Computed values

When As substituting for S (site 1 of 4) in hexagonal ZnIn2S4 (P-3m1) (1 in 24) is calculated with HSE06+D3(BJ) (remark: doubtful: the cells may differ in a second way, such as a distortion that only some of them made, so their differences needn't come from the stated change), the calculated widest gap in the density of states around E<sub>F</sub> is 0.478 eV, the net μ<sub>spin</sub> per cell is 1 μ_B and the largest on-site spin moment is 0.197 μ_B. When undoped ZnIn2S4 (phase not stated) is measured, the band gap is 2.6 eV (single crystal, photoelectric measurements). We ran DFT-HSE06 on Tl<sub>4</sub>ZrTe<sub>4</sub> (thallium zirconium telluride) (C2/m, #12) and found that its calculated widest gap in the density of states around E<sub>F</sub> is 0.873 eV and its calculated E<sub>LUMO</sub> − E<sub>HOMO</sub> is 0.873 eV. We ran DFT-HSE06 on LaOH (R-3m) and found that its calculated widest gap in the density of states around E<sub>F</sub> is 4.145 eV and its calculated E<sub>LUMO</sub> − E<sub>HOMO</sub> is 4.145 eV. We ran HLE17 on Rh substituting for Ga in chalcopyrite CuGaS2 (I-42d) (1 in 8) and found that its calculated widest gap in the density of states around E<sub>F</sub> is 0.852 eV and its calculated E<sub>LUMO</sub> − E<sub>HOMO</sub> is 0.000 eV. In the lab, undoped CuGaS2 (chalcopyrite, I-42d) shows a band gap of 2.44 eV. When Mn-site Cd (Cd<sub>Mn</sub>) in H<sub>2</sub>MnPCO<sub>6</sub> (C2/m, #12) (1 in 4) is calculated with r2SCAN+rVV10, the calculated widest gap in the density of states around E<sub>F</sub> is 2.629 eV and the calculated E<sub>LUMO</sub> − E<sub>HOMO</sub> is 2.629 eV. We ran DFT (LDA) on Rh substituting for Bi in rhombohedral BiAlO3 (R3c) (1 in 8) and found that its calculated widest gap in the density of states around E<sub>F</sub> is 1.576 eV and its calculated E<sub>LUMO</sub> − E<sub>HOMO</sub> is 1.576 eV. We ran GW (G0W0 from HSE06) on Sn substituting for Pb in MgPbF6 (R-3) (1 in 4) and found that its calculated widest gap in the density of states around E<sub>F</sub> is 7.974 eV and its calculated E<sub>LUMO</sub> − E<sub>HOMO</sub> is 7.974 eV. When MgGa<sub>2</sub>GeN<sub>4</sub> (I-42m, #121) is calculated with DFT (LDA), the calculated widest gap in the density of states around E<sub>F</sub> is 2.178 eV and the calculated E<sub>LUMO</sub> − E<sub>HOMO</sub> is 2.178 eV.